First-principles data

HISS gives an S-vacancy–F complex near the interface of h-BN on a single MoS$_2$ layer (1.5 Å into the monolayer MoS2 from interface 1) (remark: one site in one model; includes a wider rearrangement of the stack; the same calculation in HSE06 missed its lab check) an E$_t$ − E$_V$ (+1/0, ML MoS$_2$) of 1.11 eV. HISS gives an S vacancy near the interface of an amorphous Al$_2$O$_3$ layer on a MoS$_2$ monolayer (1.5 Å into the monolayer MoS2 from interface 1, at a site bonded to 3 Mo) (remark: one site in one model; the same calculation in HSE06 missed its lab check) an E$_t$ − E$_V$ (+1/0, ML MoS$_2$) of 0.07 eV.